Simulation summary

Calculations on the reaction O(surface) + Cl2(g) → 2 Cl(surface) + 1/2 O2(g) on initially bare anatase TiO2(001), after replacing 5.5 O per nm² by 2 Cl each (1.28 nm² cell) with HSE06//r2SCAN+rVV10 (remark: not checked against measurements; a rebuilt layer, which a real surface needn't reach; the starting surface has a lower form) yield a mean ΔE_rxn from zero up to this coverage of -0.35 eV. With optB88-vdW//rev-vdW-DF2, we obtain for the reaction AlCl3* → AlCl2* + Cl* on Al-terminated θ-CuAl2(001) precovered with 2.2 dmap per nm² (1.83 nm² cell, dmap: 1-dimethylamino-2-propoxide) (remark: the same calculation in rev-vdW-DF2 missed its lab check on clean surfaces' barriers; the surface itself rearranges; the layer rearranges into a higher form than its reference, and a lower one may exist) an energy barrier for the surface reaction from the adsorbed initial state of 0.57 eV. Calculations on the C₂H₄–H bond-breaking step C₂H₅* → C₂H₄* + H* on Al-terminated D023-ZrAl₃(110) with RPBE//rev-vdW-DF2 (remark: not checked against measurements) yield a reaction energy with each species adsorbed separately of 0.23 eV. With PBE0-D3(BJ)/SMD//B3LYP-D4, we obtain for the cleavage of the Si–Si bond in the Si cluster model SiH(SiH₃)₂-SiH₃ by aqueous OH⁻ (no additional explicit waters, 1 M etchant, associative pathway) (remark: this method missed its lab check; with so few waters the barrier may be far off) a Gibbs free energy barrier at 25 °C (largest rise from the reactants or any preceding minimum) of 34.8 kJ mol⁻¹ and a log₁₀(k_TST/s⁻¹) per bond (25 °C, [etchant] = 1 M) of 6.7. With LAK ΔSCF on r2SCAN geometries, we obtain for a metal with a share of the trapped electrons at an O vacancy (charge 0) in amorphous ternary oxide containing indium and gallium in a mole ratio of 2 to 1 (remark: not checked against measurements; a learned potential made the glass; some sites may ionize in a larger cell; some sites aren't minima in HSE06; some sites include a lasting rearrangement of the glass) an average In 3d binding energy shift of the 19 In atoms coordinated by 5 O, with respect to the In average in the defect-free film of -0.34 eV. With HSE06 on r2SCAN geometries, we obtain for an In atom (bonded to 5 O; 3.73 Å from the defect) at an O vacancy holding two H (charge 0; as two H on metals; the missing O was bonded to 2 In and 2 Zn; nearest metals In at 2.0 Å, Zn at 2.0 Å, Zn at 2.2 Å, In at 2.7 Å and Ga at 3.3 Å) in amorphous InGaZnO₄ generated with a cooling rate of 3 K/ps (remark: such values missed their lab check, which had only other elements; a learned potential made the glass) a ¹¹⁵In NMR quadrupolar coupling parameter C_Q of -204 MHz. Calculations on magnesium substituting for gallium neighboring cadmium substituting for gallium (Mg_{Ga}–Cd_{Ga}) in GaN (most favourable atomic arrangement for each defect charge) with HSE06 hybrid DFT (remark: the pair may not be bound; not checked against measurements) yield a V_rel (q = -2, E_F = VBM) of 12.1 Å³, a relaxation volume in charge state -2 with the Fermi level at the conduction band minimum of -0.1 Å³, a dE_f/dε_∥ ((001) biaxial strain, tension positive, charge state -2, E_F = E_VBM) of -206 meV/%, a strain derivative of the defect formation energy for uniaxial stress along [100] (tensile strain positive), charge state -2, E_F at the VBM, minimum over defect orientations of -71 meV/% and a formation energy change per unit tensile strain under [100] uniaxial stress, highest value over orientations, q = -2, E_F at the valence band maximum of -68 meV/%. With rev-vdW-DF2, we obtain for the band of the Si-O stretch of OH bonded to Si (mixed with the bend of OH bonded to Si; motion of the slab's own bonds; 6 modes per cell) at the reacting site after the step Hf-O-H* + TiCl4 → Hf-O-TiCl3* + HCl (earlier: HfCl4 binds at O-H and loses Cl as HCl, then H2O replaces the grafted group's Cl with OH, releasing HCl (three times)) on α-cristobalite SiO2(101) with 4.9 single silanols per nm² (1.6 nm² cell) (remark: the product may have lower forms) a d_avg of the bonds involved in the stretching mode of 1.631 Å. Calculations on the reaction Al-N + H2S → Al-SH + H-N of one molecule with one Al-N bond in amorphous phase of AlN (one Al–N bond (1.84 Å, chosen for a low saddle-point energy), Al under attack 4-fold coordinated by N, leaving N 4-fold by Al at 87°, 119° and 125° to the bond) with PBE0-D3(BJ) on r2SCAN+rVV10 geometries (remark: barely checked against measurements; a learned potential made the glass; other bonds change too; probably about 0.2 eV too low, to judge by coupled cluster on molecules; the search is unsure in glasses with a metal; the attacked bond doesn't fully break) yield a transition state energy E_TS (referenced to the free gas and pristine glass) of 1.46 eV and a transition-state energy above the molecule's lowest state beside the bond of 0.68 eV. With HSE06 on r2SCAN geometries, we obtain for an O atom (bonded to 1 Ga and 2 Zn; 2.10 Å from the defect) at interstitial H (charge -1; as a hydroxyl; nearest metals Zn at 2.3 Å, Zn at 2.5 Å, Zn at 2.8 Å, Zn at 3.0 Å and Zn at 3.4 Å) in amorphous ternary oxide containing gallium and zinc in a mole ratio of 1 to 5 (remark: such values missed their lab check; a learned potential made the glass; metals trap two of the electrons, and in HSE06 such forms are almost never as stable as charge +1; includes a lasting rearrangement of the glass) a ¹⁷O quadrupole coupling C_Q (eQV_zz/h) of 4.81 MHz. Calculations on P on Si's site next to Y on Zr's site in ZrSiO4 (I41/amd) (in its lowest form at each charge) with HSE06 hybrid DFT (remark: the supercell may bias an open shell's anisotropy; not checked against measurements) yield a ΔE^f (q = +1, E_F = E_v, hydrostatic, ΔV/V_0 = -1.5%) of 150 meV, a ΔE^f (q = +1, E_F = E_v, hydrostatic, ΔV/V_0 = +1.5%) of -161 meV, a strain-induced shift in formation energy under -2% in-plane biaxial strain on (001), q = +1, E_F = E_VBM of 359 meV, a strain-induced shift in formation energy under +2% in-plane biaxial strain on (001), q = +1, E_F = E_VBM of -398 meV, a change in defect formation energy at -1% strain under uniaxial stress along [100] for charge state +1, most favorable orientation, Fermi level at the VBM of 80 meV and a change in defect formation energy at +1% strain under uniaxial stress along [100] for charge state +1, most favorable orientation, Fermi level at the VBM of -118 meV. With r2SCAN meta-GGA, we obtain for layered hexagonal (held flat) GaN with Ca on 16.7% of the cation sites and Ti on 16.7% of the cation sites (clamped to the wurtzite phase's (0001) plane at 0% biaxial strain, one quasi-random Ga32Ca8Ti8N48 cell) (remark: not checked against measurements) a cell length a of 3.307 Å and a unit-cell dimension along the c axis of 4.955 Å. With PBEsol on HSE06 geometries, we obtain for zirconium substituting for magnesium (Zr_{Mg}) in MgO (charge +1, spin 1/2, about D4h symmetry, nucleus: Zr with 6 O at 2.10 to 2.18 Å, part of the defect and with the most spin) an integrated spin magnetization in the atom's Voronoi volume of 0.644 electrons. With ωB97M-V/C-PCM//B3LYP-D4 with no outer waters and a literature proton hydration energy, we obtain for [Pt(C₂H₃N₃)(H₂O)₃]²⁺(aq) ⇌ [Pt(C₂H₃N₃)(OH)(H₂O)₂]⁺(aq) + H⁺(aq) (ligand, in any protonation state: 1,2,4-triazole) (remark: the same calculation in ωB97M-V/SMD missed its lab check) an acid ionization constant (pK_a) at 25 °C of -4.8. Calculations on grain-boundary Au in bcc Mo, S3 (111)[11̄0] symmetric tilt boundary (areal solute density 1/0.69 nm⁻²) with RPBE (remark: only its sign in r2SCAN was checked against measurements) yield a Rice-Wang change in work of separation per solute atom, solute left in its as-cleaved position (negative if embrittling) of -0.59 eV. Calculations on a Zn atom (with a share of the trapped electrons; neighbours O at 1.90 and 2.13 Å; nearest metal Zn at 2.38 Å; 1.71 Å from the defect) at an O vacancy with one H 4.0 Å away (charge -1; as H on metal; the missing O was bonded to 1 Ga and 2 Zn; the metals nearest to the vacant site are Zn at 1.4 Å, Zn at 1.7 Å, Ga at 2.1 Å, Ga at 3.1 Å and Zn at 3.2 Å) in amorphous ternary oxide containing gallium and zinc in a mole ratio of 1 to 2 with r2SCAN ΔSCF (remark: not checked against measurements; a learned potential made the glass; metals trap two of the electrons, and in HSE06 such forms are almost never as stable as charge +1; without the cell's charged background, about 0.2 eV higher per unit of positive charge) yield a Zn 2p XPS binding energy shift vs. the mean over Zn atoms in the defect-free film of 0.05 eV. Calculations on Au on N's site in Ta4N5 (I4/m) (the lowest of the inequivalent sites) with optB86b-vdW on r2SCAN geometries (remark: not checked against measurements) yield a heat of solution of gold (references: bulk Au, N₂) of 5.15 eV. With r2SCAN meta-GGA, we obtain for tungsten substituted for scandium at the coincidence-site-lattice (CSL) interface of Al₃Sc(111) and Ru(0001) (0.87 nm² of interface per solute atom, supercell with 3:13 surface cells, rotation angle 16.1°, in-plane strains in Ru of 2.7% and 2.7%) (remark: not checked against measurements; an idealized interface, with no sites tried inside the Ru; the conductor would break within itself first) a segregation energy to the Ru free surface created by fracture, relative to a substitutional solute in bulk Al₃Sc (negative if bound) of 1.81 eV. Calculations on the band of the bend of NH bonded to two Si (the higher in wavenumber of 2 such; one mode per cell) at the reacting site after the step Ru(dmbd)(CO)3 → Ru(dmbd)(CO)2* + CO (dmbd = 2,3-dimethylbutadiene) on β-Si₃N₄(0001) surface terminated with 6.0 NH₂ and 6.0 NH per nm² (computational cell 1.5 nm² in area) with rev-vdW-DF2 (remark: such values missed their lab check in r2SCAN+rVV10; the product may have lower forms) yield a harmonic frequency of 1169 1/cm. With HSE06-D3(BJ)//r2SCAN+rVV10, we obtain for the reaction Ga(acnac)3* → Ga vacancy + Ga(acnac)3(g) (acnac = 4-iminopent-2-en-2-olate) at a top Ga atom (originally bonded to 5 F) on GaF₃(011̄2), fivefold site (periodic surface cell, 2.01 nm² in area) (remark: not checked against measurements; a state may be metastable) a desorption energy of the etching product of 3.95 eV. Calculations on the gas-phase protonolysis TS for HfI₄ + HBr → HfBrI₃ + HI (singlet reaction channel) with ωB97X-D3(BJ) yield an imaginary frequency magnitude of 401 1/cm, an I–Br distance for the extra bond between the two reactants of 3.42 Å, an I-Br MBO (additional reactant–reactant bond) of 0.12 and a Σq_Hirshfeld (atoms of reactant 1) of -0.01 e. Calculations on a surface W atom (bonded to O and 10 W, and to C of the adsorbate; 1.1 Å below the adsorbate-free surface's top heavy atom; one of 2 alike) beside the adsorbed product of the step AlMe3 → AlMe2* + Me* on W(110), with half a layer of O in threefold hollows (2×1) (coverage 0.88 per nm²) with r2SCAN ΔSCF on r2SCAN+rVV10 geometries (remark: its lab check passed, but had no case like this; the product may have lower forms) yield an E_B(W 4f7/2) (E_F = 0, calibrated to one experimental line) of 31.58 eV, a W 4f7/2 BE shift from the substrate signal of 0.19 eV, a W 4f7/2 initial-state shift vs. the substrate line of 0.28 eV and a final-state component of the W 4f7/2 CLS (referenced to the substrate line) of -0.09 eV. With r2SCAN meta-GGA, we obtain for Ca on Hf's site next to Ti on Hf's site in monoclinic HfO2 (P21/c) (charge -2) (remark: such values missed their lab check) an initial-state chemical shift of the oxygen 1s binding energy for one atom 0.8 Å from the centre of the defect, referenced to the perfect lattice of -0.19 eV, an initial-state chemical shift of the oxygen 1s binding energy for one atom 2.3 Å from the centre of the defect, referenced to the perfect lattice of -0.15 eV, an initial-state chemical shift of the oxygen 1s binding energy for one atom 2.4 Å from the centre of the defect, referenced to the perfect lattice of -0.08 eV, an initial-state chemical shift of the oxygen 1s binding energy for one atom 2.5 Å from the centre of the defect, referenced to the perfect lattice of -0.78 eV, an initial-state O 1s BE shift vs. pristine bulk (one atom at 3.0 Å from the defect center, lower-valued of 2 distinct environments there) of -1.03 eV and an O 1s BE shift vs. defect-free bulk in the initial-state approximation (single atom 3.0 Å from the defect centre, higher-valued of 2 environments at this distance) of -0.65 eV. With PBEsol ΔSCF on HSE06 geometries, we obtain for a Si atom (bonded to 2 O at 1.62 Å and 2 C at 1.78 to 1.91 Å; 2.6 Å from the defect's centre; 0.2 Å into the amorphous SiO2 from the interface) at Si on C's site (charge 0; 2.0 Å into the 4H-SiC from the interface) in a stack of SiO₂/4H-SiC(112̄0) stack (remark: atoms' shifts narrowly missed their lab check; one small model of the interface; the frozen core made Si's shifts 12% too large in test molecules) a Si 2p core-level shift (CLS) referenced to the same atom in the defect-free cell of 0.13 eV, a Si 2p chemical shift due to initial-state effects, relative to the same atom in the defect-free system of -0.09 eV and a final-state (screening) contribution to the Si 2p binding energy shift relative to the same atom in the defect-free structure of 0.22 eV.